Relaxed structures from a DFT study of interstitial H near the interface of amorphous Al2O3 on monolayer MoS2

They can include metastable forms and reference structures, such as a clean host or a free molecule. Learned potentials proposed many of the starting structures, and made any amorphous part.

A periodic cell (Al60H9Mo16O94S32, net moment 1 μB), relaxed in r2SCAN+rVV10:
211
Lattice="12.6898 0 0 0 10.9897 0 0 0 19.6064" pbc="T T T"
S 3.583 1.739 1.512
S 6.747 1.74 1.513
S 9.912 1.74 1.526
S 1.978 4.485 1.524
S 5.162 4.483 1.512
S 8.33 4.488 1.513
S 11.505 4.489 1.511
S 0.401 7.236 1.497
S 3.588 7.221 1.506
S 6.748 7.232 1.522
S 9.906 7.243 1.516
S 2.004 9.974 1.534
S 5.174 9.977 1.514
S 8.329 9.979 1.522
S 11.466 9.98 1.54
S 0.367 1.747 1.597
Mo 2 0.832 3.074
Mo 5.162 0.821 3.067
Mo 8.323 0.823 3.074
Mo 11.477 0.811 3.099
Mo 0.393 3.596 3.098
Mo 3.574 3.569 3.069
Mo 6.745 3.571 3.071
Mo 9.916 3.583 3.071
Mo 1.988 6.323 3.059
Mo 5.164 6.306 3.072
Mo 8.329 6.313 3.07
Mo 11.505 6.326 3.054
Mo 3.598 9.045 3.063
Mo 0.378 9.055 3.062
Mo 6.75 9.062 3.078
Mo 9.905 9.066 3.09
S 0.399 1.742 4.639
S 3.585 1.737 4.616
S 6.741 1.74 4.629
S 9.901 1.754 4.627
S 1.997 4.504 4.628
S 5.16 4.477 4.628
S 8.33 4.485 4.629
S 11.494 4.523 4.612
S 0.403 7.231 4.615
S 3.577 7.224 4.623
S 6.747 7.227 4.632
S 9.92 7.229 4.625
S 1.986 9.958 4.577
S 5.163 9.981 4.626
S 8.324 9.985 4.642
S 11.502 9.969 4.641
H 2.055 10.69 6.538
H 8.361 6.941 6.753
H 9.041 1.749 6.988
H 3.2 2.308 7.297
O 11.414 3.477 7.317
O 2.24 2.628 7.371
O 2.299 10.914 7.454
O 11.684 6.561 7.707
O 8.544 6.869 7.704
O 10.557 9.125 7.683
O 12.349 0.619 7.842
O 9.454 1.584 7.843
O 4.735 2.037 7.799
O 0.776 8.886 7.89
O 6.694 4.538 8.027
Al 11.226 1.995 8.138
O 3.912 4.793 8.082
Al 12.037 4.856 8.089
O 1.103 5.329 8.062
Al 1.331 1.304 8.235
Al 10.243 7.521 8.169
Al 12.007 9.858 8.208
Al 0.786 7.126 8.276
O 2.759 7.563 8.306
Al 5.296 3.596 8.395
Al 2.275 4.078 8.424
Al 2.575 9.373 8.41
O 4.587 9.888 8.416
Al 7.162 6.06 8.607
O 5.661 7.131 8.579
Al 5.201 0.606 8.683
Al 4.006 6.418 8.744
O 6.865 1.066 9.142
O 0.47 2.715 9.255
Al 8.592 1.403 9.406
Al 5.574 8.728 9.351
O 2.351 1.099 9.678
O 11.598 4.787 9.831
O 10.812 1.917 9.909
O 10.119 7.17 9.884
O 0.246 7.303 10.016
O 12.035 9.875 10.016
O 2.659 3.768 10.118
O 9.378 0.006 10.174
O 5.298 3.406 10.208
O 6.927 9.332 10.249
O 2.227 9.649 10.187
O 7.619 6.174 10.326
O 4.885 0.549 10.501
O 3.741 6.152 10.509
Al 1.656 2.414 10.641
Al 11.804 3.219 10.648
O 8.046 2.558 10.655
Al 11.555 6.335 10.699
Al 11.175 0.256 10.813
Al 0.684 8.863 10.775
Al 3.162 0.154 10.94
Al 6.231 1.924 10.867
O 4.692 8.57 10.867
Al 4.025 4.435 11.098
Al 8.244 10.094 11.103
Al 8.963 7.123 11.313
O 0.058 0.902 11.433
Al 3.472 7.561 11.604
O 0.513 3.231 11.838
Al 6.841 5.599 11.801
O 9.193 8.815 11.849
Al 5.648 9.931 11.763
O 7.078 0.16 12.024
O 10.578 3.582 12.013
O 2.592 1.631 12.143
Al 8.863 3.138 12.073
O 10.352 6.339 12.139
O 1.792 7.96 12.091
O 12.641 5.721 12.234
O 5.306 4.981 12.341
O 3.911 10.323 12.408
O 12.192 8.674 12.488
O 10.583 10.825 12.538
O 5.874 2.273 12.639
O 2.926 4.296 12.605
O 7.708 4.306 12.687
O 7.783 6.781 12.739
Al 0.743 1.538 12.906
H 12.648 9.387 12.985
Al 1.064 4.402 13.095
Al 10.987 4.972 13.1
Al 10.444 9.138 13.105
O 8.837 1.828 13.222
Al 0.659 7.078 13.171
O 6.22 9.011 13.214
O 4.048 7.144 13.259
Al 7.097 1.245 13.639
Al 3.232 2.682 13.637
Al 10.32 1.07 13.743
Al 6.072 3.8 13.744
O 1.371 10.965 13.766
Al 3.554 5.543 13.95
Al 3.129 10.78 13.857
O 12.003 1.563 14.104
O 1.487 2.836 14.145
Al 8.111 5.72 14.117
O 1.703 5.837 14.086
Al 4.921 8.364 14.191
O 12.224 4.382 14.318
O 9.656 4.822 14.3
O 4.321 3.868 14.548
O 9.44 8.617 14.523
O 3.744 1.238 14.638
O 12.28 7.171 14.644
O 6.887 2.603 14.842
O 6.559 5.25 14.795
Al 7.476 9.15 14.799
O 6.973 10.905 14.834
O 3.649 9.46 14.925
O 11.693 9.768 14.917
Al 0.27 10.947 15.142
O 9.773 0.454 15.249
Al 12.598 2.832 15.398
O 6.034 8.261 15.537
Al 0.041 5.645 15.706
O 3.792 5.998 15.698
O 8.411 6.553 15.758
Al 10.015 7.17 15.892
Al 9.887 4.361 16.032
Al 12.57 8.354 16.006
O 1.168 9.593 16.143
Al 10.056 9.842 16.082
O 10.803 2.846 16.231
O 0.529 1.296 16.279
Al 4.1 1.398 16.388
Al 4.277 4.408 16.444
O 10.983 5.719 16.376
O 0.655 4.12 16.52
Al 2.892 9.524 16.521
O 8.274 9.62 16.468
Al 6.993 2.743 16.611
Al 7.035 5.481 16.598
Al 7.083 0.018 16.693
Al 9.852 1.426 16.721
O 1.005 6.949 16.672
O 3.301 2.91 16.774
O 8.315 4.127 16.773
O 10.924 8.363 16.785
O 5.745 1.298 16.889
O 5.86 4.074 17.04
Al 2.729 6.633 16.993
O 3.019 0.181 17.202
O 8.162 1.447 17.178
Al 5.582 8.08 17.231
O 3.657 8.153 17.337
O 10.605 0.024 17.494
Al 1.974 3.747 17.602
Al 1.392 0.793 17.718
O 6.291 6.625 17.69
O 5.975 9.78 17.735
O 2.971 5.141 17.875
H 11.37 10.859 18.088
H 5.548 10.174 18.508
O 1.526 2.356 18.604
O 0.342 10.742 18.583
H 1.006 2.35 19.441
H 0.585 10.22 19.352

A periodic cell (Al60H9Mo16O94S32, charge -1), relaxed in r2SCAN+rVV10:
211
Lattice="12.6898 0 0 0 10.9897 0 0 0 19.6064" pbc="T T T"
S 0.652 7.037 1.534
S 3.826 7.027 1.54
S 10.155 7.045 1.548
S 3.817 1.544 1.555
S 6.991 1.542 1.558
S 10.165 1.541 1.562
S 0.625 1.553 1.639
S 2.23 4.287 1.581
S 5.402 4.282 1.553
S 8.578 4.286 1.552
S 11.761 4.287 1.551
S 6.991 7.034 1.552
S 2.242 9.78 1.553
S 5.409 9.784 1.55
S 8.577 9.786 1.554
S 11.72 9.78 1.572
Mo 2.24 0.624 3.118
Mo 5.403 0.625 3.114
Mo 8.574 0.624 3.115
Mo 11.738 0.615 3.133
Mo 3.821 3.371 3.124
Mo 6.992 3.375 3.116
Mo 10.17 3.384 3.114
Mo 2.238 6.127 3.106
Mo 5.404 6.112 3.108
Mo 8.579 6.117 3.106
Mo 11.752 6.129 3.093
Mo 0.635 8.862 3.098
Mo 3.833 8.854 3.103
Mo 6.995 8.87 3.109
Mo 10.154 8.868 3.125
Mo 0.645 3.394 3.152
S 2.233 9.751 4.632
S 0.643 1.538 4.691
S 3.821 1.534 4.673
S 6.988 1.543 4.676
S 10.163 1.551 4.669
S 2.244 4.312 4.688
S 5.407 4.286 4.677
S 8.581 4.29 4.675
S 11.744 4.328 4.661
S 0.645 7.038 4.661
S 3.825 7.03 4.668
S 6.989 7.035 4.661
S 10.166 7.033 4.664
S 5.406 9.78 4.668
S 8.571 9.785 4.682
S 11.75 9.769 4.681
H 1.944 10.774 6.561
H 8.29 6.964 6.753
H 8.754 1.709 6.952
O 11.329 3.513 7.297
H 3.165 2.257 7.367
O 2.193 2.579 7.395
O 2.21 10.924 7.477
O 11.614 6.525 7.699
O 8.492 6.861 7.694
O 10.525 9.123 7.657
O 12.24 0.664 7.775
O 9.266 1.593 7.755
O 4.656 1.995 7.813
O 0.699 8.875 7.775
Al 11.044 2 8.026
O 6.609 4.521 7.981
O 3.826 4.748 8.05
O 1.033 5.315 8.078
O 2.696 7.491 8.066
Al 11.975 4.831 8.188
Al 10.208 7.52 8.175
Al 11.972 9.874 8.21
Al 1.215 1.314 8.289
Al 0.713 7.13 8.282
Al 2.518 9.285 8.276
O 4.567 9.849 8.316
Al 5.214 3.571 8.409
Al 2.167 4.035 8.459
O 5.582 7.105 8.53
Al 7.085 6.045 8.579
Al 5.109 0.561 8.731
Al 3.913 6.392 8.67
O 6.764 1.118 9.184
O 0.48 2.79 9.246
Al 5.507 8.706 9.322
Al 8.528 1.482 9.412
O 2.119 0.998 9.781
O 10.641 1.993 9.762
O 11.55 4.779 9.912
O 10.075 7.21 9.876
O 0.189 7.381 9.989
O 2.317 9.348 10.024
O 12.035 10.031 9.991
O 2.676 3.752 10.125
O 6.881 9.371 10.12
O 9.283 0.055 10.157
O 5.238 3.414 10.204
O 7.56 6.193 10.279
O 3.64 6.2 10.442
O 4.708 0.446 10.507
O 7.974 2.632 10.646
Al 1.651 2.462 10.69
Al 11.775 3.112 10.702
Al 11.518 6.399 10.74
Al 11.04 0.316 10.775
Al 6.166 1.932 10.869
O 4.699 8.549 10.882
Al 0.623 8.972 10.944
Al 2.843 10.87 10.957
Al 3.972 4.514 11.102
Al 8.134 10.118 11.051
Al 8.893 7.153 11.27
O 12.367 1.329 11.434
Al 3.358 7.62 11.552
Al 5.517 10.026 11.694
H 1.299 10.424 11.721
O 0.544 3.386 11.835
Al 6.793 5.656 11.762
O 9.093 8.85 11.784
O 6.97 0.244 11.932
Al 8.8 3.176 12.069
O 10.529 3.514 12.054
O 10.175 6.236 12.08
O 1.713 7.918 12.131
O 2.498 1.734 12.219
O 5.273 5.031 12.273
O 12.506 5.777 12.278
O 11.982 8.475 12.318
O 3.803 10.269 12.45
O 10.529 10.85 12.509
O 5.812 2.335 12.624
O 2.83 4.493 12.639
O 7.657 4.369 12.679
O 7.689 6.849 12.705
Al 0.643 1.658 12.925
Al 10.451 9.131 12.955
Al 0.961 4.538 13.112
Al 10.899 4.96 13.074
Al 0.386 7.256 13.135
O 8.749 1.843 13.195
O 6.17 9.125 13.152
O 3.962 7.218 13.277
Al 7.018 1.32 13.61
Al 3.118 2.799 13.635
Al 10.262 1.107 13.7
Al 6.028 3.885 13.68
Al 3.037 10.935 13.841
O 1.314 0.199 13.902
Al 3.327 5.712 14.006
O 11.92 1.643 14.147
Al 8.066 5.791 14.077
Al 4.814 8.538 14.097
O 1.407 2.98 14.19
O 1.494 5.973 14.179
O 12.12 4.441 14.332
O 9.584 4.848 14.302
O 9.427 8.724 14.442
O 4.286 3.97 14.478
O 3.697 1.379 14.647
O 12.031 7.262 14.693
Al 7.407 9.219 14.721
O 6.824 2.695 14.821
O 6.51 5.327 14.792
O 6.881 10.987 14.79
O 3.56 9.603 14.932
O 11.66 9.87 15.015
Al 0.164 0.109 15.182
O 9.713 0.526 15.23
Al 12.536 2.947 15.421
O 5.93 8.338 15.449
Al 0.006 5.749 15.67
O 8.424 6.652 15.683
Al 10.093 7.22 15.729
O 3.594 5.965 15.815
Al 9.859 4.441 16.035
Al 12.476 8.492 16.026
Al 9.979 9.882 16.014
Al 4.382 4.429 16.23
O 0.434 1.429 16.342
O 10.748 2.92 16.27
O 1.074 9.758 16.326
Al 4.037 1.535 16.392
O 10.954 5.765 16.401
O 8.185 9.697 16.4
O 0.619 4.233 16.517
Al 2.823 9.635 16.52
Al 7.019 0.107 16.625
Al 6.974 2.846 16.585
Al 7.053 5.607 16.568
O 0.916 7.116 16.637
Al 9.797 1.494 16.689
O 3.311 3.115 16.811
O 8.286 4.225 16.784
O 10.816 8.427 16.794
O 5.688 1.409 16.881
O 5.861 4.187 17.048
O 8.106 1.527 17.149
Al 2.591 6.717 17.114
Al 5.512 8.173 17.145
O 2.986 0.307 17.218
O 3.591 8.243 17.327
O 10.508 0.097 17.509
Al 1.933 3.923 17.624
O 6.287 6.76 17.645
Al 1.335 0.872 17.718
O 5.9 9.881 17.666
H 11.252 10.975 18.119
O 2.574 5.396 18.223
H 5.329 10.346 18.287
O 1.523 2.459 18.587
H 0.464 9.961 18.811
O 0.406 10.918 18.83
H 1.068 2.467 19.445

A periodic cell (Al60H9Mo16O94S32, charge -1), relaxed in r2SCAN+rVV10:
211
Lattice="12.6898 0 0 0 10.9897 0 0 0 19.6064" pbc="T T T"
S 3.719 1.489 1.519
S 6.892 1.488 1.527
S 10.059 1.485 1.534
S 2.126 4.229 1.539
S 5.304 4.23 1.523
S 8.476 4.232 1.527
S 11.654 4.231 1.52
S 0.544 6.981 1.497
S 3.73 6.975 1.507
S 6.892 6.978 1.528
S 10.051 6.99 1.522
S 2.143 9.725 1.518
S 5.31 9.727 1.522
S 8.475 9.73 1.53
S 11.615 9.729 1.538
S 0.52 1.499 1.601
Mo 2.139 0.57 3.08
Mo 5.303 0.571 3.08
Mo 8.472 0.57 3.091
Mo 11.634 0.563 3.103
Mo 0.543 3.34 3.114
Mo 3.718 3.317 3.087
Mo 6.889 3.317 3.088
Mo 10.067 3.324 3.086
Mo 2.136 6.074 3.063
Mo 5.304 6.059 3.082
Mo 8.477 6.062 3.084
Mo 11.65 6.072 3.064
Mo 0.533 8.81 3.059
Mo 3.73 8.801 3.072
Mo 6.893 8.814 3.085
Mo 10.053 8.814 3.098
S 3.72 1.481 4.634
S 6.883 1.486 4.648
S 5.302 4.23 4.647
S 8.478 4.231 4.648
S 2.141 4.264 4.643
S 11.644 4.266 4.63
S 0.548 6.986 4.622
S 3.717 6.976 4.635
S 6.889 6.979 4.641
S 10.067 6.977 4.639
S 2.125 9.701 4.594
S 5.302 9.728 4.639
S 11.654 9.716 4.649
S 0.546 1.487 4.655
S 10.057 1.493 4.65
S 8.47 9.73 4.657
H 1.927 10.643 6.544
H 8.314 7.028 6.793
H 3.267 2.398 7.259
H 9.244 2.499 7.284
O 2.289 2.689 7.282
O 11.312 3.654 7.379
O 2.294 10.946 7.386
O 11.634 6.679 7.68
O 8.504 6.96 7.74
O 10.528 9.228 7.657
O 12.355 0.718 7.836
O 4.736 2.099 7.755
O 0.74 8.979 7.83
O 9.52 1.854 7.945
O 6.634 4.623 8.042
O 1.057 5.419 8.046
Al 1.385 1.364 8.149
O 3.83 4.834 8.094
Al 11.981 5.011 8.164
Al 10.219 7.637 8.212
Al 11.982 9.957 8.215
Al 11.394 2.192 8.294
Al 0.758 7.226 8.276
O 2.722 7.642 8.287
Al 5.231 3.667 8.412
Al 2.151 4.088 8.448
Al 2.517 9.444 8.447
O 4.545 9.967 8.417
Al 7.106 6.147 8.638
O 5.598 7.201 8.568
Al 5.156 0.684 8.703
Al 3.938 6.466 8.745
O 6.816 1.19 9.149
O 0.522 2.822 9.051
Al 8.529 1.55 9.4
Al 5.513 8.795 9.36
O 2.37 1.186 9.614
O 11.566 4.972 9.906
O 10.086 7.301 9.912
O 0.214 7.399 9.967
O 12.006 9.981 9.998
O 9.365 0.187 10.134
O 10.964 2.076 10.057
O 2.562 3.817 10.149
O 5.209 3.436 10.202
O 6.872 9.457 10.207
O 2.149 9.739 10.197
O 7.564 6.29 10.346
O 4.842 0.601 10.509
O 3.701 6.209 10.499
Al 1.523 2.421 10.606
O 8.016 2.701 10.669
Al 11.257 0.388 10.816
Al 11.639 3.504 10.847
Al 11.527 6.574 10.842
Al 3.088 0.228 10.938
Al 6.194 1.999 10.885
O 4.644 8.626 10.88
Al 0.579 8.91 10.889
Al 8.224 10.227 11.04
Al 3.947 4.501 11.105
Al 8.905 7.259 11.329
O 0.254 0.95 11.361
Al 3.413 7.6 11.612
Al 5.594 10.051 11.726
O 0.434 3.315 11.823
Al 6.806 5.728 11.832
O 9.157 8.955 11.773
O 7.035 0.288 11.975
O 1.751 7.957 12.032
O 2.597 1.751 12.124
Al 8.796 3.249 12.128
O 10.482 3.735 12.157
O 10.19 6.367 12.152
O 5.29 5.04 12.289
O 12.544 5.813 12.314
O 12.004 8.448 12.274
O 3.86 10.415 12.408
O 10.634 10.951 12.462
O 5.853 2.382 12.643
O 2.838 4.455 12.636
O 7.68 4.442 12.743
O 7.704 6.924 12.776
Al 0.758 1.6 12.913
Al 10.519 9.229 13.017
Al 0.954 4.501 13.109
O 8.787 1.899 13.232
Al 10.936 5.178 13.234
Al 0.507 7.326 13.229
O 6.147 9.138 13.173
O 3.971 7.191 13.312
Al 7.045 1.348 13.64
Al 3.189 2.782 13.603
Al 10.279 1.12 13.713
Al 6.065 3.929 13.717
O 1.388 0.109 13.813
Al 3.118 10.892 13.87
Al 3.328 5.666 14.029
O 11.971 1.603 14.054
O 1.453 2.911 14.123
Al 4.864 8.473 14.149
O 1.509 5.896 14.182
Al 8.103 5.884 14.166
O 12.14 4.364 14.352
O 9.614 4.928 14.425
H 1.009 8.372 14.412
O 9.279 8.944 14.352
O 4.311 3.969 14.49
O 3.729 1.365 14.646
O 11.73 6.954 14.693
Al 7.447 9.261 14.715
O 6.877 0.023 14.813
O 6.844 2.721 14.85
O 6.547 5.372 14.847
O 11.653 9.77 14.755
O 3.6 9.554 14.927
Al 0.172 0.003 15.066
O 9.763 0.482 15.221
Al 12.544 2.854 15.389
O 5.985 8.313 15.475
Al 12.672 5.615 15.734
Al 12.562 8.393 15.729
O 3.605 5.936 15.827
O 8.493 6.699 15.786
Al 10.231 6.998 15.912
Al 9.932 9.79 15.95
Al 9.864 4.334 16.115
O 0.414 1.322 16.244
O 10.749 2.815 16.241
Al 4.38 4.402 16.262
O 1.022 9.773 16.33
Al 4.041 1.49 16.405
O 8.168 9.705 16.45
O 0.643 4.101 16.505
Al 2.785 9.572 16.485
Al 6.978 2.834 16.62
Al 7.066 5.606 16.63
O 10.996 5.567 16.648
O 0.88 7.022 16.578
Al 7.01 0.093 16.655
Al 9.808 1.397 16.705
O 10.907 8.411 16.673
O 3.332 3.068 16.82
O 8.284 4.207 16.846
O 5.693 1.403 16.909
O 5.865 4.18 17.074
Al 2.553 6.655 17.097
O 2.98 0.241 17.173
O 8.119 1.507 17.157
Al 5.504 8.155 17.159
O 3.551 8.192 17.306
O 10.519 10.987 17.488
Al 1.278 0.713 17.629
Al 1.932 3.816 17.64
O 6.275 6.752 17.694
O 5.854 9.868 17.671
H 11.249 10.864 18.111
O 2.539 5.324 18.2
H 5.27 10.327 18.283
O 1.494 2.308 18.524
H 0.327 9.864 18.686
O 0.383 10.813 18.819
H 1.034 2.289 19.38

A periodic cell (Al60H9Mo16O94S32, charge -1), relaxed in r2SCAN+rVV10:
211
Lattice="12.6898 0 0 0 10.9897 0 0 0 19.6064" pbc="T T T"
S 0.311 1.626 1.537
S 3.513 1.619 1.482
S 6.678 1.618 1.48
S 9.847 1.616 1.482
S 1.912 4.358 1.501
S 5.09 4.361 1.48
S 8.259 4.363 1.475
S 11.441 4.362 1.469
S 0.338 7.111 1.456
S 3.518 7.102 1.474
S 6.676 7.109 1.484
S 9.84 7.118 1.469
S 1.938 9.852 1.497
S 5.099 9.855 1.484
S 8.26 9.859 1.478
S 11.414 9.861 1.481
Mo 1.927 0.707 3.041
Mo 5.095 0.7 3.04
Mo 8.261 0.7 3.039
Mo 3.506 3.447 3.047
Mo 6.677 3.447 3.042
Mo 9.852 3.456 3.032
Mo 1.922 6.199 3.029
Mo 5.094 6.187 3.043
Mo 8.264 6.193 3.033
Mo 11.438 6.201 3.014
Mo 0.318 8.937 3.022
Mo 3.522 8.926 3.039
Mo 6.684 8.941 3.043
Mo 9.846 8.947 3.04
Mo 11.424 0.694 3.052
Mo 0.326 3.465 3.065
S 0.331 1.619 4.61
S 3.513 1.611 4.594
S 6.678 1.616 4.602
S 9.844 1.625 4.595
S 1.921 4.382 4.607
S 5.092 4.357 4.607
S 8.267 4.363 4.598
S 11.425 4.396 4.581
S 0.331 7.112 4.582
S 3.506 7.101 4.6
S 6.682 7.107 4.601
S 9.857 7.111 4.584
S 1.91 9.837 4.557
S 11.436 9.85 4.601
S 5.096 9.857 4.602
S 8.266 9.86 4.605
H 1.958 10.598 6.59
H 8.372 7.027 6.766
H 9.273 2.374 7.193
H 3.278 2.38 7.257
O 2.298 2.662 7.299
O 11.403 3.614 7.322
O 2.348 10.919 7.416
O 4.763 2.097 7.707
O 11.688 6.673 7.687
O 8.537 6.949 7.717
O 10.575 9.212 7.693
O 12.403 0.68 7.831
O 9.588 1.801 7.899
O 6.647 4.618 7.917
O 0.786 8.97 7.9
O 3.838 4.825 8.097
Al 12.032 4.988 8.117
O 1.103 5.409 8.082
Al 1.415 1.336 8.188
Al 10.257 7.612 8.206
Al 11.44 2.156 8.257
Al 0.814 7.218 8.337
O 2.753 7.633 8.328
Al 12.026 9.938 8.264
Al 5.253 3.672 8.355
Al 2.167 4.046 8.482
Al 2.57 9.441 8.518
O 4.573 9.931 8.458
Al 5.212 0.671 8.635
Al 7.125 6.11 8.582
O 5.615 7.163 8.593
Al 3.947 6.44 8.782
O 6.895 1.098 9.006
O 0.538 2.797 9.079
Al 8.576 1.461 9.336
Al 5.541 8.757 9.391
O 2.333 1.103 9.664
O 11.585 4.943 9.843
O 10.119 7.25 9.902
O 10.984 2.01 10.012
O 0.271 7.4 10.041
O 9.417 0.106 10.091
O 2.638 3.726 10.145
O 12.068 9.971 10.054
O 5.309 3.503 10.151
O 6.924 9.383 10.232
O 7.61 6.176 10.285
O 2.257 9.675 10.302
O 4.892 0.736 10.399
O 3.665 6.191 10.535
O 8.031 2.583 10.624
Al 1.56 2.364 10.707
Al 11.268 0.367 10.847
Al 6.196 2.012 10.821
Al 11.713 3.445 10.753
Al 11.565 6.497 10.796
O 4.74 8.53 10.948
Al 3.24 0.272 10.974
Al 0.642 8.923 10.972
Al 8.291 10.181 11.031
Al 3.961 4.468 11.105
Al 8.919 7.147 11.295
O 0.246 0.968 11.438
O 0.48 3.408 11.723
Al 3.438 7.584 11.674
Al 6.828 5.593 11.757
O 9.13 8.846 11.771
Al 5.783 9.852 11.813
O 7.112 0.15 12.018
O 10.466 3.727 11.988
O 2.747 1.733 12.09
Al 8.822 3.137 12.083
O 10.267 6.379 12.168
O 1.787 7.986 12.21
O 5.304 4.974 12.279
O 12.57 5.808 12.286
O 12.08 8.511 12.392
O 4.141 10.444 12.387
O 10.526 10.865 12.462
O 5.93 2.304 12.596
O 2.845 4.44 12.643
O 7.691 4.327 12.693
O 7.739 6.782 12.702
Al 10.471 9.112 12.921
Al 0.607 1.315 13.113
Al 0.985 4.458 13.078
Al 10.944 5.03 13.132
O 8.823 1.833 13.236
Al 0.475 7.238 13.233
O 6.348 8.959 13.247
O 4.055 7.143 13.353
Al 7.103 1.256 13.62
Al 3.179 2.716 13.589
H 12.368 10.912 13.649
Al 10.328 1.071 13.75
Al 6.077 3.83 13.687
O 1.781 0.057 13.898
O 11.774 2.03 13.893
Al 3.481 10.874 13.898
Al 3.374 5.616 14.035
O 1.443 2.825 14.08
Al 8.115 5.748 14.096
O 1.568 5.928 14.188
Al 5.065 8.309 14.22
O 12.206 4.472 14.33
O 9.637 4.811 14.328
O 4.32 3.935 14.467
O 9.546 8.704 14.46
O 3.941 1.394 14.65
O 6.85 2.628 14.833
O 6.561 5.278 14.813
O 12.119 7.217 14.794
Al 7.612 9.148 14.807
O 7.008 10.91 14.824
O 3.948 9.537 14.962
Al 0.478 10.668 15.049
O 9.882 0.421 15.278
Al 12.561 2.842 15.33
O 11.791 9.765 15.525
O 6.167 8.19 15.56
Al 0.08 5.645 15.708
O 8.493 6.611 15.688
O 3.656 5.889 15.845
Al 10.182 7.12 15.79
Al 9.94 4.335 16.046
O 0.518 1.207 16.089
O 1.388 9.396 16.087
Al 4.453 4.351 16.236
Al 10.116 9.8 16.211
O 10.845 2.835 16.314
Al 12.559 8.329 16.272
Al 4.162 1.467 16.41
O 11.031 5.643 16.431
O 0.714 4.083 16.462
Al 3.067 9.508 16.483
O 8.306 9.643 16.483
Al 7.057 2.775 16.593
Al 7.138 5.535 16.594
Al 7.13 0.043 16.663
Al 9.913 1.398 16.729
O 3.402 3.019 16.819
O 8.359 4.156 16.783
O 0.958 6.919 16.804
O 5.795 1.325 16.943
O 10.813 8.228 16.98
O 3.068 0.209 17.14
O 8.208 1.474 17.138
O 5.933 4.111 17.053
Al 2.68 6.612 17.179
Al 5.676 8.068 17.241
O 3.747 8.119 17.362
Al 1.386 0.778 17.533
Al 2.004 3.81 17.6
O 10.486 0.031 17.7
O 6.008 9.796 17.716
O 6.423 6.645 17.752
H 11.372 10.883 18.086
O 2.684 5.249 18.243
H 5.461 10.25 18.367
O 1.529 2.314 18.489
O 0.404 10.701 18.471
H 0.729 10.174 19.203
H 0.936 2.303 19.261
